- NaMn2NS (space group P4mm), (100) surface: r²SCAN E_surf 0.83 J m-2
- (100) ordered CdTe₀.₅Se₀.₅ surface (space group P-4m2): r2SCAN+rVV10 E_surf 0.41 J m-2
- (041) InMn₂Th₂ surface (space group Cmmm): r²SCAN E_surf 1.16 J m-2
- (101) CdLu₂N₈O₂₄ surface (space group I-4): r²SCAN E_surf 0.12 J m-2
- (11-3) Nd₂O₆VZr surface (space group P2₁/c): r²SCAN E_surf 1.38 J m-2
- CuSnCl3 (space group R3c), (10-11) surface: r²SCAN E_surf 0.10 J m-2
- (116) Fe₆MoTi₂ surface (space group I4₁/amd): r²SCAN E_surf 2.62 J m-2
- (001) Al₃MnTi₄ surface (space group P4/mmm): GGA-PBEsol E_surf 2.19 J m-2